{"formula": "tetragonal GeBiSbSe4", "sg": "I-4m2, tetragonal", "xc": "PBEsol", "a-axis length [angstrom]": 5.706, "lattice constant c [angstrom]": 11.27, "density [g/cc]": 6.508, "average distance from each atom to its closest neighbor [angstrom]": 2.794, "shortest Sb–neighbor distance in the first coordination shell [angstrom]": 2.842, "longest Sb–neighbour distance in the first coordination sphere [angstrom]": 2.855}